Computed values

PBEsol on HSE06 geometries gives F on O's site next to a vacancy of O in α-quartz GeO2 (space group P3121) (charge 0, spin 1/2, about C1 symmetry, nucleus: F with 1 Ge at 1.73 Å, part of the defect, 3.17 Å from the atom with the most spin) (remark: this charge is never the stable one) a local spin population from Voronoi analysis of 0.009 electrons.

DD-PBE0 on HSE06 geometries gives vanadium replacing Si in 4H-SiC (4H polytype, charge 0, spin 1/2, on the quasi-cubic site of Si, about Cs symmetry, nucleus: V with 4 C at 1.95 to 1.99 Å, part of the defect and with the most spin) a local spin population from Voronoi analysis of 0.981 electrons.

DFT-HSE06 gives the Ti interstitial in diamond-cubic Ge (space group Fd-3m, No. 227) (at the measured lattice, charge +2, spin 1, about C3v symmetry, nucleus: Ge with 4 Ge at 2.44 to 2.57 Å and 1 Ti at 2.58 Å, 2.58 Å from the atom with the most spin, mean of 3 alike) a local spin population from Voronoi analysis of 0.007 electrons, a s contribution to the site's PAW-sphere spin magnetisation of -0.005 electrons, an atomic p spin population ρ<sub>p</sub> (PAW sphere) of -0.018 electrons and an integrated d spin density inside the atomic PAW sphere of 0.011 electrons.

DFT-HSE06 gives Tc on Hf's site in monoclinic HfO2 (space group P21/c) (charge +2, spin 1/2, about C1 symmetry, nucleus: Hf with 7 O at 2.02 to 2.27 Å, 3.32 Å from the atom with the most spin) a local spin population from Voronoi analysis of 0.001 electrons.

r2SCAN on HSE06 geometries predicts that a pair made of Te replacing P and the H interstitial in zinc-blende GaP (space group F-43m, No. 216) (charge +1, spin 1/2, about Cs symmetry, nucleus: Te with 4 Ga at 2.62 to 2.66 Å and 1 H at 2.64 Å, part of the defect, 5.98 Å from the atom with the most spin) (remark: this charge is never the stable one) has a local spin population from Voronoi analysis of 0.005 electrons.

r2SCAN on HSE06 geometries predicts that a pair made of Al replacing Zr and C replacing O in monoclinic ZrO<sub>2</sub> (charge 0, spin 1/2, on the O site with 3 Zr at a mean 2.09 Å, about C1 symmetry, nucleus: C with 1 O at 1.45 Å, 1 Al at 1.95 Å and 2 Zr at 2.22 to 2.78 Å, part of the defect and with the most spin) (remark: this charge is never the stable one) has a local spin population from Voronoi analysis of 0.720 electrons.

r2SCAN on HSE06 geometries predicts that Pt replacing Ga in monoclinic Ga<sub>2</sub>O<sub>3</sub> (charge 0, spin 1/2, on the Ga site with 6 O at a mean 2.00 Å, about C1 symmetry, nucleus: Pt with 6 O at 2.01 to 2.29 Å, part of the defect and with the most spin) has a local spin population from Voronoi analysis of 0.615 electrons.

PBEsol on HSE06 geometries gives a pair made of P replacing Si and Ti replacing Hf in zircon-type HfSiO<sub>4</sub> (charge -2, spin 1/2, about C1 symmetry, nucleus: Hf with 8 O at 2.10 to 2.30 Å, 3.65 Å from the atom with the most spin) a local spin population from Voronoi analysis of 0.006 electrons.

DFT-HSE06 predicts that Nb on Si's site in beta-Si3N4 (space group P63/m) (charge -1, spin 1, about Cs symmetry, nucleus: Si with 4 N at 1.66 to 1.76 Å, 3.03 Å from the atom with the most spin, mean of 2 alike) has a local spin population from Voronoi analysis of 0.019 electrons, a s contribution to the site's PAW-sphere spin magnetisation of 0.003 electrons, an atomic p spin population ρ<sub>p</sub> (PAW sphere) of 0.007 electrons and an integrated d spin density inside the atomic PAW sphere of 0.003 electrons.

PBEsol on HSE06 geometries predicts that a pair made of Cu replacing Zn and S replacing O in B4 ZnO (charge 0, spin 1/2, about Cs symmetry, nucleus: Cu with 3 O at 1.91 to 2.12 Å and 1 S at 2.22 Å, part of the defect and with the most spin) has a local spin population from Voronoi analysis of 0.500 electrons.

PBEsol on HSE06 geometries gives a pair made of Ga replacing Si and Mg replacing Si in α-quartz SiO<sub>2</sub> (charge 0, spin 1/2, about C1 symmetry, nucleus: Si with 4 O at 1.60 to 1.62 Å, 3.58 Å from the atom with the most spin) a local spin population from Voronoi analysis of 0.000 electrons.

DD-PBE0 on HSE06 geometries predicts that a pair made of Hf replacing Al and Ti replacing Al in wurtzite AlN (space group P6<sub>3</sub>mc, No. 186) (charge 0, spin 1, about C1 symmetry, nucleus: Ti with 4 N at 1.99 to 2.11 Å, part of the defect and with the most spin) has a local spin population from Voronoi analysis of 1.256 electrons.

r2SCAN on HSE06 geometries gives Ge replacing P in cubic InP (space group F-43m, No. 216) (charge 0, spin 1/2, about C1 symmetry, nucleus: In with 3 P at 2.54 to 2.57 Å and 1 Ge at 2.70 Å, 2.7 Å from the atom with the most spin) (remark: sensitive to the k-mesh) a local spin population from Voronoi analysis of 0.087 electrons.

DD-PBE0 on HSE06 geometries predicts that a pair made of Ga replacing Sn and Ga replacing Sn in tetragonal rutile SnO<sub>2</sub> (charge -1, spin 1/2, about Cs symmetry, nucleus: Sn with 6 O at 2.04 to 2.18 Å, 2.18 Å from the atom with the most spin) has a local spin population from Voronoi analysis of -0.006 electrons.

DFT-HSE06 gives a pair made of La replacing Zr and the H interstitial in HfZrO<sub>4</sub> (space group Pc, No. 7) (polar orthorhombic phase, Hf and Zr in alternate (001) planes, charge -1, spin 1/2, about C1 symmetry, nucleus: Zr with 7 O at 2.08 to 2.21 Å, 3.29 Å from the atom with the most spin) (remark: this charge is never the stable one) a local spin population from Voronoi analysis of 0.113 electrons, a s contribution to the site's PAW-sphere spin magnetisation of 0.008 electrons, an integrated d spin density inside the atomic PAW sphere of 0.081 electrons and a f-projected spin magnetization within the atom's PAW sphere of 0.001 electrons.

DFT-HSE06 gives Sc replacing La in hexagonal La<sub>2</sub>O<sub>3</sub> (charge +1, spin 1/2, about Cs symmetry, nucleus: La with 7 O at 2.33 to 2.71 Å, 5.25 Å from the atom with the most spin, mean of 2 alike) a local spin population from Voronoi analysis of 0.000 electrons.

PBEsol on HSE06 geometries gives Ag on Si's site in zinc-blende SiGe (space group F-43m) (an ordered alloy, charge +1, spin 1, about Cs symmetry, nucleus: Ge with 4 Si at 2.40 Å, 3.84 Å from the atom with the most spin, mean of 2 alike) a local spin population from Voronoi analysis of 0.032 electrons.

r2SCAN on HSE06 geometries gives a substitutional Ag atom in diamond (C) (charge -2, spin 1/2, about Cs symmetry, nucleus: C with 4 C at 1.52 to 1.55 Å, 2.32 Å from the atom with the most spin, mean of 2 alike) a local spin population from Voronoi analysis of 0.029 electrons.

r2SCAN on HSE06 geometries gives a pair made of a substitutional Se atom and the H interstitial in c-Si (charge 0, spin 1/2, about C3v symmetry, nucleus: Si with 1 H at 1.53 Å and 3 Si at 2.33 Å, 4.59 Å from the atom with the most spin) (remark: the cell is far too small for this state) a local spin population from Voronoi analysis of 0.006 electrons.

DD-PBE0 on HSE06 geometries predicts that a pair made of an As-on-Ga antisite and the H interstitial in zinc-blende GaAs (charge 0, spin 1/2, about C3v symmetry, nucleus: Ga with 4 As at 2.45 to 2.46 Å, 6.05 Å from the atom with the most spin, mean of 6 alike) (remark: this charge is never the stable one) has a local spin population from Voronoi analysis of 0.006 electrons.

DFT-HSE06 predicts that a pair made of Fe replacing Ga and a N interstitial in wurtzite GaN (space group P6<sub>3</sub>mc, No. 186) (charge 0, spin 2, about Cs symmetry, nucleus: Fe with 5 N at 1.77 to 2.06 Å, part of the defect and with the most spin) has a local spin population from Voronoi analysis of 3.551 electrons, a s contribution to the site's PAW-sphere spin magnetisation of 0.016 electrons, an atomic p spin population ρ<sub>p</sub> (PAW sphere) of 0.063 electrons and an integrated d spin density inside the atomic PAW sphere of 3.385 electrons.

DD-PBE0 on HSE06 geometries predicts that a pair made of La replacing Zr and an O monovacancy in zircon (ZrSiO<sub>4</sub>) (charge +2, spin 1/2, about C1 symmetry, nucleus: Si with 4 O at 1.60 to 1.65 Å, 1.65 Å from the atom with the most spin) (remark: the defect's images may have set the spin's place) has a local spin population from Voronoi analysis of -0.009 electrons.